SmPd2Ga2 [I4/mmm] | DFT-r2SCAN | E<sub>f</sub> -0.83 eV atom⁻¹
Th<sub>3</sub>PN<sub>3</sub> [#148] | DFT-r2SCAN | E<sub>f</sub> -1.82 eV atom⁻¹
ordered Sr<sub>0.5</sub>Ca<sub>0.5</sub>TiO<sub>3</sub> [#63] | DFT-HSE06 | E<sub>f</sub> -3.26 eV atom⁻¹
Ag2InAlO4 [P-3m1] | DFT-r2SCAN | E<sub>f</sub> -1.62 eV atom⁻¹
Ni<sub>2</sub>Sb<sub>3</sub>Te [#6] | r2SCAN+rVV10 | E<sub>f</sub> -0.21 eV atom⁻¹
BaPd2Al [Pmmn] | r2SCAN+rVV10 | E<sub>f</sub> -0.74 eV atom⁻¹
Cs2NaFeF6 [Fm-3m] | r2SCAN+U | E<sub>f</sub> -2.96 eV atom⁻¹
Sr<sub>8</sub>Bi<sub>5</sub>As [#82] | DFT-PBEsol | E<sub>f</sub> -0.95 eV atom⁻¹
Co<sub>2</sub>AlSi [#225] | DFT-r2SCAN | E<sub>f</sub> -0.52 eV atom⁻¹
telluronevskite (Bi<sub>3</sub>TeSe<sub>2</sub>) | r2SCAN+rVV10 | E<sub>f</sub> -0.32 eV atom⁻¹
YMgTl [#189] | DFT-r2SCAN | E<sub>f</sub> -0.46 eV atom⁻¹
ZrZn [#221] | DFT-r2SCAN | E<sub>f</sub> -0.33 eV atom⁻¹
Cs2Zr(BO3)2 [R-3m] | optB86b-vdW | E<sub>f</sub> -2.74 eV atom⁻¹
Ba2FeO4 [P21/c] | DFT-r2SCAN | E<sub>f</sub> -2.45 eV atom⁻¹
RuZn5 [P-62m] | DFT-r2SCAN | E<sub>f</sub> -0.04 eV atom⁻¹
Nb<sub>6</sub>GeC<sub>3</sub> [#11] | DFT-r2SCAN | E<sub>f</sub> -0.51 eV atom⁻¹
CsNbWO<sub>6</sub> [#46] | DFT-r2SCAN | E<sub>f</sub> -2.65 eV atom⁻¹
MnPdSeO<sub>6</sub> [#163] | r2SCAN+U | E<sub>f</sub> -1.02 eV atom⁻¹
double perovskite La<sub>2</sub>MgGeO<sub>6</sub> | DFT-r2SCAN | E<sub>f</sub> -3.12 eV atom⁻¹
Mg<sub>2</sub>Pd<sub>3</sub>In<sub>3</sub> [#193] | DFT-r2SCAN | E<sub>f</sub> -0.55 eV atom⁻¹
W<sub>5</sub>Al [#65] | revTPSS | E<sub>f</sub> 0.06 eV atom⁻¹
Ag2ZnSiSe2S2 [C2] | DFT-HSE06 | E<sub>f</sub> -0.53 eV atom⁻¹
Zn<sub>2</sub>NiTa<sub>2</sub>O<sub>8</sub> [#15] | DFT-r2SCAN | E<sub>f</sub> -2.36 eV atom⁻¹
CuInF<sub>6</sub> [#148] | r2SCAN+U | E<sub>f</sub> -2.19 eV atom⁻¹
V<sub>6</sub>RhSi [#200] | r2SCAN+rVV10 | E<sub>f</sub> -0.42 eV atom⁻¹
Ba2Bi2O5 [P21/c] | DFT-r2SCAN | E<sub>f</sub> -2.09 eV atom⁻¹
CuMg<sub>2</sub>AlSe<sub>4</sub> [#82] | r2SCAN+rVV10 | E<sub>f</sub> -1.08 eV atom⁻¹
GaPSe<sub>2</sub>S<sub>2</sub> [#16] | HSEsol | E<sub>f</sub> -0.40 eV atom⁻¹
MnAl2Si [P21/c] | DFT-r2SCAN | E<sub>f</sub> -0.15 eV atom⁻¹
Ba6Pt2Zn [P-31m] | DFT-r2SCAN | E<sub>f</sub> -0.51 eV atom⁻¹
AgSn<sub>2</sub>As<sub>3</sub> [#9] | r2SCAN+rVV10 | E<sub>f</sub> -0.03 eV atom⁻¹
CrB-type PrGa | DFT-r2SCAN | E<sub>f</sub> -0.69 eV atom⁻¹